DFT results

collision-limit rate theory on PW6B95-D3(BJ)//ωB97X-D3(BJ) gives the gas-phase reaction ZnCl₂ + (CH₃)₂NNH₂ → Zn(CH₃N(CH₃)NH)Cl + HCl (remark: the same calculation in ωB97M-V missed its lab check on rates; no saddle was found, and the real rate may be far lower) a log10 of an upper bound on the rate constant in cm³ molecule⁻¹ s⁻¹ (100 °C, high-pressure limit) of -24.1, a log10 of an upper bound on the rate constant in cm³ molecule⁻¹ s⁻¹ (200 °C, high-pressure limit) of -21.0, a log10 of an upper bound on the rate constant in cm³ molecule⁻¹ s⁻¹ (300 °C, high-pressure limit) of -19.0 and a log10 of an upper bound on the rate constant in cm³ molecule⁻¹ s⁻¹ (400 °C, high-pressure limit) of -17.6.
r2SCAN on HSE06 geometries gives Sr on Al's site in wurtzite AlN (P63mc) (charge +1, spin 1, about Cs symmetry, nucleus: N with 4 Al at 1.85 to 1.90 Å, 2.78 Å from the atom with the most spin, mean of 2 alike) a net spin on the atom (in its Voronoi cell) of 0.058 electrons.
RPBE gives Mg-for-Co substitution at the coincidence-site-lattice interface of CoSi₂(111) (Si-terminated) and TaN(0001) (WC-type, Ta-terminated) (1 solute per 0.86 nm², 7:12 surface unit cell match, twist angle 10.9°, TaN strain -2.2% and -2.2%) (remark: not checked against measurements; an idealized interface, with no sites tried inside the TaN) a segregation energy from its most stable form, off the lattice sites beside an empty Co site, in bulk CoSi2 (negative if bound) (most stable site) of -1.61 eV.
PBEsol ΔSCF on r2SCAN+rVV10 geometries gives a Sn atom (bonded to 4 N, and to N of the surface) of intact adsorbed Sn(NMe2)4 on bare GaN(10-10) surface (1.01 nm⁻² coverage) (remark: not checked against measurements) a core-level Sn 3d5/2 binding-energy shift (relative to Sn bonded to 4 N in gaseous Sn(NMe2)4) of -0.04 eV.
DFT-HSE06 gives a pair made of substitutional indium on the gallium site and substitutional sulfur on the oxygen site in monoclinic gallium oxide (charge +1, spin 1/2, on the O site with 3 Ga at a mean 1.91 Å and the Ga site with 6 O at a mean 2.00 Å, about C1 symmetry, nucleus: Ga with 5 O at 1.93 to 2.08 Å and 1 S at 2.34 Å, 2.34 Å from the atom with the most spin) (remark: this charge is never the stable one; the isotropic part lacks core polarization) a principal ⁶⁹Ga hyperfine value (smallest in size) of -27.4 MHz, a principal ⁶⁹Ga hyperfine value (middle in size) of -28.3 MHz and a principal ⁶⁹Ga hyperfine value (largest in size) of -29.1 MHz.
r2SCAN+rVV10 gives a shorted capacitor of polar (Pca21) Hf0.5Zr0.5O2 (001) between Zr(0001) electrodes (8 cation planes thick, ordered alloy, hcp Zr strained to fit the film, abrupt single-domain model, polarization counted from cubic fluorite, polarized from bottom to top, with one O moved from the film's outermost layer into the electrode at the bottom interface, one per 79 Å², neutral cell) (remark: not checked against measurements; the electrode is strained by up to 6.6%; an electrode reconstructed) a distance from the emptied site to the nearest Zr (after relaxation) of 2.01 Å, a distance from the emptied site to the nearest O (after relaxation) of 2.70 Å, a distance from the emptied site to the nearest Hf (after relaxation) of 2.70 Å and a distance from the moved O to the nearest Zr (after relaxation) of 2.16 Å.
transition-state theory with Eckart tunneling on r2SCAN-D4//ωB97X-D3(BJ) gives the gas-phase ligand exchange MoO2F2 + SiH(CH3)3 → MoH(O)2F + SiF(CH3)3 (remark: not checked against measurements) a log10 of the rate constant in cm³ molecule⁻¹ s⁻¹ (100 °C, high-pressure limit) of -21.0, a log10 of the rate constant in cm³ molecule⁻¹ s⁻¹ (200 °C, high-pressure limit) of -19.7, a log10 of the rate constant in cm³ molecule⁻¹ s⁻¹ (300 °C, high-pressure limit) of -18.8 and a log10 of the rate constant in cm³ molecule⁻¹ s⁻¹ (400 °C, high-pressure limit) of -18.2.
DFT-PBEsol predicts that the band of the antisymmetric deformation of CH3 bonded to three Mo (2 modes per cell) at the reacting site after the step AlMe3 → AlMe2* + Me* on bare Mo(110) (1.1 nm² cell) (remark: not checked against measurements; the product may have lower forms) has an infrared intensity (per cell, field normal to the surface) of 6.8 km/mol.